formula  space group  case  theory  remark  result
Au₂HgSSe₃Sn  Cm, no. 8  (010) surface plane  DFT-r2SCAN  on (010), next to Au  r2SCAN H₂(g) dissociative chemisorption barrier 0.911 eV; DFT-r2SCAN energy of side-by-side H₂ dissociation products 0.62 eV; r²SCAN transition state energy for dissociative chemisorption of H₂ 0.91 eV
PrYMg4  F-43m  (111) surface  the study of a molecule's splitting in DFT (r2SCAN, on a path from the gas that only a learned potential relaxed)  on the Pr side of (111)  r2SCAN H₂(g) dissociative chemisorption barrier 0 eV
CeCu₂Si (cerium copper silicide)  Cmcm, no. 63  (131) surface plane  the study of a molecule's splitting in DFT (r2SCAN, on a path from the gas that only a learned potential relaxed)  on (131)  r2SCAN H₂(g) dissociative chemisorption barrier 0 eV
intermetallic Pt₃SnBi₅  P2/m, no. 10  (013) surface plane  DFT-r2SCAN  on (013), next to Pt  r2SCAN H₂(g) dissociative chemisorption barrier 0.16 eV; r²SCAN transition state energy for dissociative chemisorption of H₂ 0.16 eV